Calculations on iron cobalt aluminum boride (Fe$_2$CoAl$_2$B$_2$) [Cmmm, orthorhombic] with r²SCAN yield an average QTAIM charge of Fe of 0.06 e, an average QTAIM charge of Co of -2.39 e, an average QTAIM charge of Al of 1.93 e and an average QTAIM charge of B of -0.79 e.
Calculations on strontium scandium platinum silicide (Sr$_2$ScPt$_4$Si$_3$) [P$\bar{4}$m2, tetragonal] with r²SCAN yield an average QTAIM charge of Sr of 1.39 e, an average QTAIM charge of Sc of 1.56 e, an average QTAIM charge of Pt of -1.48 e and an average QTAIM charge of Si of 0.52 e.
With r²SCAN, we obtain for the Mg-V-Rh compound Mg$_4$VRh$_5$ [P4/mmm, tetragonal] an average QTAIM charge of Mg of 1.58 e, an average QTAIM charge of V of 1.23 e and an average QTAIM charge of Rh of -1.51 e.
Calculations on BaYb$_2$Si$_3$O$_{10}$ [P2$_1$/m, monoclinic] with r²SCAN yield an average QTAIM charge of Ba of 1.67 e, an average QTAIM charge of Yb of 2.23 e, an average QTAIM charge of Si of 3.32 e and an average QTAIM charge of O of -1.61 e.
Calculations on silver bromide (Ag$_2$Br$_{13}$) [P$\bar{1}$, triclinic] with r2SCAN+rVV10 yield an average QTAIM charge of Ag of 0.65 e and an average QTAIM charge of Br of -0.10 e.
With r2SCAN+rVV10, we obtain for RbLuAs$_2$S$_7$ [C2, monoclinic] an average QTAIM charge of Rb of 0.87 e, an average QTAIM charge of Lu of 1.99 e, an average QTAIM charge of As of 1.18 e and an average QTAIM charge of S of -0.75 e.
Calculations on HfNiP [P63/mmc] with r²SCAN yield an average QTAIM charge of Hf of 1.80 e, an average QTAIM charge of Ni of -0.64 e and an average QTAIM charge of P of -1.16 e.
With r²SCAN, we obtain for silver nickel sulfide (AgNiS$_4$) [P2/c, monoclinic] an average QTAIM charge of Ag of 0.52 e, an average QTAIM charge of Ni of 0.62 e and an average QTAIM charge of S of -0.28 e.
Calculations on the Sc-Ni-Ga compound Sc$_2$Ni$_3$Ga$_5$ [Cmc2$_1$, orthorhombic] with r²SCAN yield an average QTAIM charge of Sc of 1.55 e, an average QTAIM charge of Ni of -0.84 e and an average QTAIM charge of Ga of -0.12 e.
With r²SCAN, we obtain for europium osmium oxide (EuOsO$_4$) [P$\bar{1}$, triclinic] an average QTAIM charge of Eu of 2.06 e, an average QTAIM charge of Os of 2.42 e and an average QTAIM charge of O of -1.12 e.
Calculations on cerium sulfide (CeS$_2$) [P2$_1$/c, monoclinic] with r²SCAN yield an average QTAIM charge of Ce of 1.88 e and an average QTAIM charge of S of -0.94 e.
Calculations on niobium manganese silicide (Nb$_4$MnSi$_3$) [I4/mcm, tetragonal] with r²SCAN yield an average QTAIM charge of Nb of 0.80 e, an average QTAIM charge of Mn of 0.30 e and an average QTAIM charge of Si of -1.17 e.
With r²SCAN, we obtain for the Ti-Pd compound Ti$_7$Pd [I4/mmm, tetragonal] an average QTAIM charge of Ti of 0.33 e and an average QTAIM charge of Pd of -2.30 e.
With r²SCAN, we obtain for Zr2Ru12Si7 [P-6] an average QTAIM charge of Zr of 1.78 e, an average QTAIM charge of Ru of -0.69 e and an average QTAIM charge of Si of 0.67 e.
With r²SCAN, we obtain for calcium magnesium germanide (CaMg$_4$Ge$_3$) [P4/mmm, tetragonal] an average QTAIM charge of Ca of 1.42 e, an average QTAIM charge of Mg of 1.53 e and an average QTAIM charge of Ge of -2.51 e.
With r²SCAN, we obtain for yttrium rhodium tin silicide (Y$_3$Rh$_9$Sn$_3$Si$_2$) [P$\bar{6}$2m, hexagonal] an average QTAIM charge of Y of 1.75 e, an average QTAIM charge of Rh of -0.89 e, an average QTAIM charge of Sn of 0.49 e and an average QTAIM charge of Si of 0.65 e.
Calculations on the Ba-Ni-Ag compound BaNi$_3$Ag$_2$ [P6/mmm, hexagonal] with r²SCAN yield an average QTAIM charge of Ba of 1.22 e, an average QTAIM charge of Ni of -0.18 e and an average QTAIM charge of Ag of -0.34 e.
Calculations on the Co-Pd-Pt compound CoPd$_2$Pt$_5$ [I4/mmm, tetragonal] with r²SCAN yield an average QTAIM charge of Co of 0.81 e, an average QTAIM charge of Pd of 0.09 e and an average QTAIM charge of Pt of -0.20 e.
With r²SCAN, we obtain for Pd2PtBi [P4/mmm] an average QTAIM charge of Pd of -0.14 e, an average QTAIM charge of Pt of -0.53 e and an average QTAIM charge of Bi of 0.80 e.
With r2SCAN+rVV10, we obtain for In(TeO3)Cl [P21/c] an average QTAIM charge of In of 1.98 e, an average QTAIM charge of Te of 2.43 e, an average QTAIM charge of Cl of -0.66 e and an average QTAIM charge of O of -1.25 e.
Calculations on rubidium calcium manganese fluoride (Rb$_3$CaMn$_2$F$_9$) [P$\bar{3}$m1, trigonal] with r2SCAN+U yield an average QTAIM charge of Rb of 0.90 e, an average QTAIM charge of Ca of 1.66 e, an average QTAIM charge of Mn of 1.64 e and an average QTAIM charge of F of -0.85 e.
With r2SCAN+rVV10, we obtain for Sr2ZnAs [Amm2] an average QTAIM charge of Sr of 1.32 e, an average QTAIM charge of Zn of -0.93 e and an average QTAIM charge of As of -1.72 e.
With r²SCAN, we obtain for tantalum rhodium silicide (Ta$_2$RhSi$_2$) [C2/m, monoclinic] an average QTAIM charge of Ta of 1.13 e, an average QTAIM charge of Rh of -1.45 e and an average QTAIM charge of Si of -0.41 e.
Calculations on Nb5Pd4Si4 [I4/m] with r²SCAN yield an average QTAIM charge of Nb of 0.98 e, an average QTAIM charge of Pd of -0.82 e and an average QTAIM charge of Si of -0.41 e.